Q: What does DFT (r2SCAN) give for double perovskite LiO$_6$ReSr$_2$ (I4/m)?
A: The 5d orbital population per Re atom (occupied states) is 3.8, the DOS-weighted average of E − E$_{VBM}$ over occupied Re 5d states is -4.82 eV, the 2p orbital population per O atom (occupied states) is 5.0 and the DOS-weighted average of E − E$_{VBM}$ over occupied O 2p states is -1.99 eV.

Task: estimate the DFT (r2SCAN) result for Ni$_3$Se$_2$Te$_4$ (C2/m).
Answer: 4p orbital population per Se atom (occupied states) 4.5 and centre of gravity of the occupied Se 4p states with respect to the Fermi energy -3.62 eV

Q: What does r²SCAN+rVV10 give for Ag$_2$GeSe$_4$Si (Pmn2$_1$)?
A: The 4d orbital population per Ag atom (occupied states) is 9.9, the DOS-weighted average of E − E$_{VBM}$ over occupied Ag 4d states is -3.34 eV, the 4s orbital population per Ge atom (occupied states) is 1.8, the DOS-weighted average of E − E$_{VBM}$ over occupied Ge 4s states is -7.00 eV, the 4p orbital population per Ge atom (occupied states) is 2.0 and the 3p orbital population per Si atom (occupied states) is 2.3.

Q: What does DFT (r2SCAN) give for Cs2CdZn2O4 (C2/m)?
A: The 5p orbital population per Cs atom (occupied states) is 5.9, the DOS-weighted average of E − E$_{VBM}$ over occupied Cs 5p states is -8.26 eV, the 4d orbital population per Cd atom (occupied states) is 9.9, the DOS-weighted average of E − E$_{VBM}$ over occupied Cd 4d states is -7.18 eV, the 3d orbital population per Zn atom (occupied states) is 9.9 and the DOS-weighted average of E − E$_{VBM}$ over occupied Zn 3d states is -5.13 eV.

Q: What does DFT (r2SCAN) give for CuNi$_2$Ta (I4/mmm)?
A: The 5d orbital population per Ta atom (occupied states) is 4.2, the centre of gravity of the occupied Ta 5d states with respect to the Fermi energy is -3.55 eV, the 3d orbital population per Ni atom (occupied states) is 8.8, the centre of gravity of the occupied Ni 3d states with respect to the Fermi energy is -2.73 eV, the 3d orbital population per Cu atom (occupied states) is 9.6 and the centre of gravity of the occupied Cu 3d states with respect to the Fermi energy is -3.90 eV.

Task: estimate the DFT (r2SCAN) result for Ag$_3$Al$_5$Ba$_2$ (Ibam).
Answer: 5p orbital population per Ba atom (occupied states) 6.0, centre of gravity of the occupied Ba 5p states with respect to the Fermi energy -13.37 eV, 4d orbital population per Ag atom (occupied states) 9.8, centre of gravity of the occupied Ag 4d states with respect to the Fermi energy -5.27 eV, 3p orbital population per Al atom (occupied states) 2.5 and centre of gravity of the occupied Al 3p states with respect to the Fermi energy -2.39 eV

Q: What does DFT (r2SCAN) give for Au$_4$BiIn (F-43m)?
A: The 5d orbital population per Au atom (occupied states) is 9.7, the centre of gravity of the occupied Au 5d states with respect to the Fermi energy is -4.30 eV, the 5s orbital population per In atom (occupied states) is 1.6, the centre of gravity of the occupied In 5s states with respect to the Fermi energy is -4.62 eV, the 5p orbital population per In atom (occupied states) is 2.0 and the centre of gravity of the occupied In 5p states with respect to the Fermi energy is -3.64 eV.

Q: What does DFT (r2SCAN) give for HfTiMnRu (F-43m)?
A: The 5d orbital population per Hf atom (occupied states) is 3.1, the centre of gravity of the occupied Hf 5d states with respect to the Fermi energy is -2.48 eV, the 3d orbital population per Ti atom (occupied states) is 2.8, the centre of gravity of the occupied Ti 3d states with respect to the Fermi energy is -1.92 eV, the 3d orbital population per Mn atom (occupied states) is 5.9 and the centre of gravity of the occupied Mn 3d states with respect to the Fermi energy is -1.60 eV.

Task: estimate the DFT (r2SCAN) result for Cu$_2$NiPt$_9$ (P4/mmm).
Answer: 3d orbital population per Ni atom (occupied states) 8.7, centre of gravity of the occupied Ni 3d states with respect to the Fermi energy -2.02 eV, 5d orbital population per Pt atom (occupied states) 9.0, centre of gravity of the occupied Pt 5d states with respect to the Fermi energy -3.50 eV, 3d orbital population per Cu atom (occupied states) 9.7 and centre of gravity of the occupied Cu 3d states with respect to the Fermi energy -2.28 eV

Q: What does DFT (r2SCAN) give for PtRhSn$_4$ (P4/mmm)?
A: The 4d orbital population per Rh atom (occupied states) is 8.5, the centre of gravity of the occupied Rh 4d states with respect to the Fermi energy is -2.81 eV, the 5d orbital population per Pt atom (occupied states) is 9.0, the centre of gravity of the occupied Pt 5d states with respect to the Fermi energy is -4.06 eV, the 5s orbital population per Sn atom (occupied states) is 1.4 and the centre of gravity of the occupied Sn 5s states with respect to the Fermi energy is -7.77 eV.

Q: What does r²SCAN+U+rVV10 give for MnC4H4O4·4H2O (No. 2)?
A: The 2p orbital population per O atom (occupied states) is 4.9 and the DOS-weighted average of E − E$_{VBM}$ over occupied O 2p states is -4.43 eV.

Q: What does DFT (r2SCAN) give for Au$_3$Sn$_2$Zn$_2$ (C2/m)?
A: The 5p orbital population per Sn atom (occupied states) is 2.6 and the centre of gravity of the occupied Sn 5p states with respect to the Fermi energy is -3.06 eV.

Task: estimate the r²SCAN+U result for YFe$_2$CmO$_6$ (Pmc2$_1$).
Answer: 4d orbital population per Y atom (occupied states) 1.2, DOS-weighted average of E − E$_{VBM}$ over occupied Y 4d states -3.20 eV, 3d orbital population per Fe atom (occupied states) 5.7, DOS-weighted average of E − E$_{VBM}$ over occupied Fe 3d states -5.60 eV, number of electrons in occupied 6d states per curium atom 1.2 and occupied Cm 6d band center relative to the VBM -3.26 eV

Task: estimate the r²SCAN+U result for Cr$_3$O$_{16}$P$_4$Sb (Pm).
Answer: 3p orbital population per P atom (occupied states) 1.1, DOS-weighted average of E − E$_{VBM}$ over occupied P 3p states -6.64 eV, 2p orbital population per O atom (occupied states) 5.0 and DOS-weighted average of E − E$_{VBM}$ over occupied O 2p states -4.52 eV

Task: estimate the r²SCAN+rVV10 result for C18H12Cl4 (P21/c).
Answer: 2p orbital population per C atom (occupied states) 3.0, 1s orbital population per H atom (occupied states) 0.7, DOS-weighted average of E − E$_{VBM}$ over occupied H 1s states -6.53 eV, 3p orbital population per Cl atom (occupied states) 5.1 and DOS-weighted average of E − E$_{VBM}$ over occupied Cl 3p states -4.14 eV

Q: What does DFT (r2SCAN) give for BaLiNaSn (F-43m)?
A: The 5p orbital population per Ba atom (occupied states) is 6.0, the centre of gravity of the occupied Ba 5p states with respect to the Fermi energy is -14.36 eV, the 5s orbital population per Sn atom (occupied states) is 1.7, the centre of gravity of the occupied Sn 5s states with respect to the Fermi energy is -6.69 eV, the 5p orbital population per Sn atom (occupied states) is 4.3 and the centre of gravity of the occupied Sn 5p states with respect to the Fermi energy is -1.33 eV.

Task: estimate the DFT (r2SCAN) result for V2NiGe (P21/m).
Answer: 4p orbital population per Ge atom (occupied states) 3.3 and centre of gravity of the occupied Ge 4p states with respect to the Fermi energy -4.06 eV

Q: What does DFT (r2SCAN) give for MgNi$_2$V (P4/mmm)?
A: The 3d orbital population per V atom (occupied states) is 4.0, the centre of gravity of the occupied V 3d states with respect to the Fermi energy is -2.56 eV, the 3d orbital population per Ni atom (occupied states) is 8.9 and the centre of gravity of the occupied Ni 3d states with respect to the Fermi energy is -2.30 eV.

Task: estimate the DFT (r2SCAN) result for ZnGaAl (I4mm).
Answer: 3d orbital population per Zn atom (occupied states) 9.9, centre of gravity of the occupied Zn 3d states with respect to the Fermi energy -7.93 eV, 4s orbital population per Ga atom (occupied states) 1.3, centre of gravity of the occupied Ga 4s states with respect to the Fermi energy -5.86 eV, 4p orbital population per Ga atom (occupied states) 2.3 and centre of gravity of the occupied Ga 4p states with respect to the Fermi energy -4.47 eV

Q: What does r²SCAN+rVV10 give for C$_{14}$H$_{12}$BrNO (P-1)?
A: The 2p orbital population per C atom (occupied states) is 2.8, the DOS-weighted average of E − E$_{VBM}$ over occupied C 2p states is -5.52 eV, the 1s orbital population per H atom (occupied states) is 0.7, the DOS-weighted average of E − E$_{VBM}$ over occupied H 1s states is -6.54 eV, the 2p orbital population per O atom (occupied states) is 4.6 and the DOS-weighted average of E − E$_{VBM}$ over occupied O 2p states is -4.37 eV.

Task: estimate the DFT (r2SCAN) result for Sc5CoIn4 (P4/mmm).
Answer: 5p orbital population per In atom (occupied states) 2.5 and centre of gravity of the occupied In 5p states with respect to the Fermi energy -2.58 eV

Q: What does DFT (r2SCAN) give for CuGaGe$_2$Y$_2$ (Pmm2)?
A: The 4p orbital population per Ga atom (occupied states) is 2.3, the centre of gravity of the occupied Ga 4p states with respect to the Fermi energy is -3.74 eV, the 4s orbital population per Ge atom (occupied states) is 1.3, the centre of gravity of the occupied Ge 4s states with respect to the Fermi energy is -9.25 eV, the 4p orbital population per Ge atom (occupied states) is 3.2 and the centre of gravity of the occupied Ge 4p states with respect to the Fermi energy is -3.09 eV.

Q: What does r²SCAN+rVV10 give for SrLaAgS3 (P21/m)?
A: The 4d orbital population per Ag atom (occupied states) is 9.8, the DOS-weighted average of E − E$_{VBM}$ over occupied Ag 4d states is -3.71 eV, the 5d orbital population per La atom (occupied states) is 1.8, the 4f orbital population per La atom (occupied states) is 0.2, the DOS-weighted average of E − E$_{VBM}$ over occupied La 4f states is -1.63 eV and the 3p orbital population per S atom (occupied states) is 5.0.

Task: estimate the DFT (r2SCAN) result for AlCo$_4$Fe$_2$Si (R-3m).
Answer: 3d orbital population per Fe atom (occupied states) 6.6, centre of gravity of the occupied Fe 3d states with respect to the Fermi energy -3.58 eV, 3d orbital population per Co atom (occupied states) 7.9, centre of gravity of the occupied Co 3d states with respect to the Fermi energy -2.51 eV, 3p orbital population per Al atom (occupied states) 2.7 and centre of gravity of the occupied Al 3p states with respect to the Fermi energy -4.13 eV

Q: What does DFT (r2SCAN) give for MgRh4Zn2Al (P4/mmm)?
A: The 4d orbital population per Rh atom (occupied states) is 8.7, the centre of gravity of the occupied Rh 4d states with respect to the Fermi energy is -2.09 eV, the 3d orbital population per Zn atom (occupied states) is 10, the centre of gravity of the occupied Zn 3d states with respect to the Fermi energy is -6.74 eV, the 3p orbital population per Al atom (occupied states) is 2.3 and the centre of gravity of the occupied Al 3p states with respect to the Fermi energy is -3.69 eV.

Task: estimate the DFT (r2SCAN) result for Bi4O4Se3 (Amm2).
Answer: 6s orbital population per Bi atom (occupied states) 1.8, DOS-weighted average of E − E$_{VBM}$ over occupied Bi 6s states -10.05 eV, 6p orbital population per Bi atom (occupied states) 1.5, DOS-weighted average of E − E$_{VBM}$ over occupied Bi 6p states -4.70 eV, 2p orbital population per O atom (occupied states) 5.0 and DOS-weighted average of E − E$_{VBM}$ over occupied O 2p states -4.18 eV

Task: estimate the DFT (r2SCAN) result for HoZnPO (R-3m).
Answer: 2p orbital population per O atom (occupied states) 4.9 and DOS-weighted average of E − E$_{VBM}$ over occupied O 2p states -4.60 eV

Task: estimate the DFT (r2SCAN) result for Ag$_4$Ga$_2$MgZn$_2$ (C2/m).
Answer: 4d orbital population per Ag atom (occupied states) 9.8, centre of gravity of the occupied Ag 4d states with respect to the Fermi energy -5.44 eV, 3d orbital population per Zn atom (occupied states) 10, centre of gravity of the occupied Zn 3d states with respect to the Fermi energy -7.87 eV, 4s orbital population per Ga atom (occupied states) 1.4 and centre of gravity of the occupied Ga 4s states with respect to the Fermi energy -6.47 eV

Q: What does r²SCAN+rVV10 give for C$_{26}$H$_{24}$CuN$_6$O$_6$ (P-1)?
A: The 2p orbital population per C atom (occupied states) is 2.6, the DOS-weighted average of E − E$_{VBM}$ over occupied C 2p states is -5.66 eV, the 2p orbital population per O atom (occupied states) is 4.7 and the DOS-weighted average of E − E$_{VBM}$ over occupied O 2p states is -3.79 eV.

Task: estimate the DFT (r2SCAN) result for Ti$_4$Zr (I4/m).
Answer: 4d orbital population per Zr atom (occupied states) 3.5, centre of gravity of the occupied Zr 4d states with respect to the Fermi energy -1.45 eV, 3d orbital population per Ti atom (occupied states) 2.9 and centre of gravity of the occupied Ti 3d states with respect to the Fermi energy -1.18 eV

Q: What does r²SCAN+rVV10 give for C$_8$H$_{40}$N$_4$O$_{16}$P$_4$ (P2$_1$/c)?
A: The 2p orbital population per C atom (occupied states) is 3.2, the DOS-weighted average of E − E$_{VBM}$ over occupied C 2p states is -4.09 eV, the 1s orbital population per H atom (occupied states) is 0.6, the DOS-weighted average of E − E$_{VBM}$ over occupied H 1s states is -5.17 eV, the 3p orbital population per P atom (occupied states) is 1.1 and the DOS-weighted average of E − E$_{VBM}$ over occupied P 3p states is -4.85 eV.

Q: What does r²SCAN+rVV10 give for B$_2$Br$_8$CsK (P-3)?
A: The 5p orbital population per Cs atom (occupied states) is 6.0, the DOS-weighted average of E − E$_{VBM}$ over occupied Cs 5p states is -6.48 eV, the 3p orbital population per K atom (occupied states) is 6.0, the DOS-weighted average of E − E$_{VBM}$ over occupied K 3p states is -12.09 eV, the 2p orbital population per B atom (occupied states) is 2.2 and the 4p orbital population per Br atom (occupied states) is 5.3.